## diamond-cubic Ge, H interstitial defect next to an In substitutional, defect charge 0, lattice constants taken from experiment
DFT (r2SCAN) results
remark: such values missed their lab check; one k-point can split like atoms by about 0.3 eV
initial-state Ge 2p core-level shift ΔE_B with respect to the perfect crystal for the atom at 4.3 Å from the defect centre: -0.07 eV
initial-state Ge 2p core-level binding-energy shift relative to the perfect crystal, averaged over 2 atoms 4.4 Å from the defect center: 0.06 eV
average initial-state Ge 2p core-level shift (CLS, binding-energy scale) from pristine bulk for 2 atoms in the shell 4.5 Å from the defect center, lower in value of the shell's 2 environments: -0.05 eV
initial-state Ge 2p core-level binding energy shift relative to the pristine crystal for an atom 4.5 Å from the defect center (higher value of 2 inequivalent site types at that distance): 0.06 eV
initial-state Ge 2p core-level binding-energy shift relative to the perfect crystal, averaged over 2 atoms 4.6 Å from the defect center: 0.07 eV